DFT results

When Al(CH3)Cl2 adsorbed on the Rh (100) facet is calculated with rev-vdW-DF2 (remark: this method missed its lab check; some starts fell apart, so it may be short-lived), the adsorption energy (negative if bound) is -2.34 eV and the formation energy (against Al(s), CH4(g), HCl(g) and H2(g)) is -3.87 eV.